r2SCAN gives B1 N1 (F-43m) a N–B distance to the 4 nearest B neighbors of 1.56 Å and a N–B stretching force constant for the 4 nearest B neighbors of 9.3 eV/Å².